Calculated properties

r²SCAN run on orthorhombic Ce1 In6 Ni3 (Pmmn) finished: formation energy = -0.35 eV per atom
r²SCAN run on SrYScTe4 (P2/m) finished: formation energy = -1.68 eV per atom
HSEsol run on orthorhombic Cd2 Mg1 S1 Se2 (Cmc2₁) finished: formation energy = -0.99 eV per atom
r²SCAN run on orthorhombic Cs1 Hg1 Te1 (Immm) finished: formation energy = -0.78 eV per atom
r2SCAN+U run on monoclinic Ca1 F5 Mn1 (C2/c) finished: formation energy = -3.41 eV per atom
r²SCAN run on monoclinic Ca1 Mg31 P32 Ru32 (Cm) finished: formation energy = -0.70 eV per atom
r2SCAN+rVV10 run on monoclinic Cu₅(NH₃)₄(CN)₆ (P2₁/c) finished: formation energy = -0.03 eV per atom
r²SCAN run on tetragonal B4 Ce1 Rh4 (P4₂/nmc) finished: formation energy = -0.60 eV per atom
r²SCAN run on tetragonal Be1 Li1 P1 (P4/nmm) finished: formation energy = -0.66 eV per atom
r²SCAN run on hexagonal B1 Rh3 Sb1 (P6₃/mmc) finished: formation energy = -0.40 eV per atom
r2SCANh run on Mn3TeO6 (R-3) finished: formation energy = -1.77 eV per atom
r²SCAN run on Y4BBr5 (C2/m) finished: formation energy = -1.65 eV per atom
r²SCAN run on triclinic Cu₄O(AsO₄)₂ finished: formation energy = -1.02 eV per atom
r²SCAN run on Ti16Sn3WO40 (P1) finished: formation energy = -3.01 eV per atom
r²SCAN run on monoclinic Ge1 Pt5 Sc6 (P2/m) finished: formation energy = -1.20 eV per atom
r2SCAN+rVV10 run on rhombohedral Cd12 S1 Se15 Zn4 (R3m) finished: formation energy = -0.75 eV per atom
r2SCAN+rVV10 run on tetragonal Sc5 Te1 (P4/mmm) finished: formation energy = -0.39 eV per atom
r²SCAN run on 2H-LiTaS₂ (P6₃/mmc) finished: formation energy = -1.45 eV per atom
r²SCAN run on A15 Ti₃Pd finished: formation energy = -0.34 eV per atom
r²SCAN run on Sr4Ru2O9 (P321) finished: formation energy = -2.32 eV per atom
r²SCAN run on monoclinic Br8 K2 Sr3 (C2) finished: formation energy = -2.27 eV per atom
r²SCAN run on triclinic B8 F32 Ga7 Ti1 (P1) finished: formation energy = -2.64 eV per atom
r2SCAN+rVV10 run on NdZrSb (I4/mmm) finished: formation energy = -0.96 eV per atom
r²SCAN run on triclinic Ca16 O32 Si7 Ti1 (P1) finished: formation energy = -3.31 eV per atom
r²SCAN run on tetragonal B2 C2 Mg1 (I4/mcm) finished: formation energy = -0.08 eV per atom
HSE06+D3 run on trigonal As2 Sb4 Se3 (P-3m1) finished: formation energy = -0.10 eV per atom
r²SCAN run on cubic Cu2 Ga1 Ti1 (Fm-3m) finished: formation energy = -0.27 eV per atom
r2SCAN+rVV10 run on ScBC (P63/mmc) finished: formation energy = -0.69 eV per atom
r2SCAN+rVV10 run on rhombohedral Cr16 O88 Ta15 V1 (R3m) finished: formation energy = -2.35 eV per atom
r2SCAN+rVV10 run on orthorhombic S1 Sc2 Se2 (Fddd) finished: formation energy = -2.05 eV per atom
r²SCAN run on tetragonal Ba₂SnO₄ (dibarium stannate) (P4/mmm) finished: formation energy = -2.58 eV per atom
r²SCAN run on LiGd4Pd2Sb (I4/mcm) finished: formation energy = -0.78 eV per atom